[r2SCAN+rVV10] Rb2AgBr2Cl2 (space group Pmm2): average volume per atom = 34 Å³/atom
[r2SCAN+rVV10] Fr2EuInI6 (space group Fm-3m): formation energy = -1.4 eV per atom
[DFT (r2SCAN)] Hf₅Ga₃ (space group P6₃/mcm): average imaginary part of the interband relative permittivity (800–2500 nm) = 27
[DFT (r2SCAN)] PdPt₄Au (space group P4/mmm): average imaginary part of the interband relative permittivity (800–2500 nm) = 60
[DFT (r2SCAN)] La2PdAu3Ge4 (space group P4mm): formation energy = -0.7 eV per atom
[DFT (r2SCAN)] CdTcO₄Br (space group C2/m): b-axis electron effective mass = 2.5 m_0, electron m* at 9° relative to [101] = 5.7 m_0, electron m* at 5° relative to [101̄] = 11 m_0
[r2SCAN+rVV10] Pd₃AuBi₆Sb₂ (space group R3̄): dNN(Pd–Bi) = 2.76 Å, dNN(Pd–Sb) = 2.76 Å, dNN(Au–Bi) = 2.84 Å
[DFT (r2SCAN)] Nb2IrPd2 (space group Immm): interband ε2 at 3 eV = 23, interband ε2 at 5 eV = 12
[hybrid DFT (HSE06)] BaAg₆Te₄ (space group Cm): calculated minimum direct energy gap = 0.65 eV, calculated band gap including spin-orbit coupling = 0.53 eV, calculated minimum direct band gap with spin-orbit coupling = 0.53 eV
[r2SCAN+rVV10] Sr₄Te₂SeS (space group P2/m): EFG Vzz (Se) = -2.73 ×10²¹ V/m², quadrupole asymmetry parameter for selenium = 0.35, EFG Vzz (S) = -1.11 ×10²¹ V/m², quadrupole asymmetry parameter for sulfur = 0.38, magnitude of e²qQ/h at the S site = 1.86 MHz, frequency of the uppermost S NQR line = 0.950 MHz
[DFT (r2SCAN)] NaCl-type TmS: mean Bader basin volume V_Bader of Tm = 14.8 Å3, mean Bader basin volume V_Bader of S = 24.7 Å3
[DFT (r2SCAN)] LiLaZr₂N₄ (space group Cmcm): energy above the convex hull = 0.0 meV atom⁻¹, atomisation energy per atom = 6.20 eV per atom, crystallographic density Dx = 6.34 g/cm3
[r2SCAN+rVV10] C₁₂H₈FeN₄S₂ (space group C2/c): in-plane conduction-band effective mass = 1.2 m_0, me* (DOS) = 3.3 m_0, conduction band effective density of states Nc at 300 K = 1.5e+20 cm⁻³, splitting between the lowest and second-lowest conduction bands = 0.00 eV, valence-band hole effective mass = 2.8 m_0, mh* (∥ layers) = 1.9 m_0
[r2SCAN+U] SrNi₂TeO₆ (space group R3): me* (DOS) = 0.39 m_0, conduction band effective density of states Nc at 300 K = 6.1e+18 cm⁻³, ΔE to next CB (same spin) = 1.20 eV, valence-band hole effective mass = 49 m_0, density of states effective mass of holes = 26 m_0, effective valence band density of states (300 K) = 3.4e+21 cm⁻³
[r2SCAN+U] NaCrZr₂F₁₁ (space group C2/m): effective mass of electrons at an angle of 11° to the normal of the ab plane = 23 m_0, effective electron mass at 11° to the a direction = 27 m_0
[DFT (r2SCAN)] ZrRhSi (space group P2₁/m): ρλ product along the least favorable axis = 49.9 ×10⁻¹⁶ Ω m²